Simulation summary

clean Pt(111), Pt atom (in C9H15Pt; bonded to 8 C) of the adsorbed product of the step Pt(MeCp)Me3 → C9H15Pt* + H* (Pt(MeCp)Me3 dissociates at a C-H bond of the ring's methyl), coverage 0.94 × 10¹⁴ cm⁻² | RPBE ΔSCF on r2SCAN+rVV10 geometries (remark: its lab check passed, but had no case like this; the program warned about the relaxation's electronic state; the product may have lower forms; a charge-transfer final state, so the main line may lie higher; less sure for a transition metal in a compound) | core-level Pt 4f7/2 binding energy (from the Fermi level, calibrated to one measured line): 72.84 eV | core-level Pt 4f7/2 binding-energy shift (relative to the substrate's own line): 1.78 eV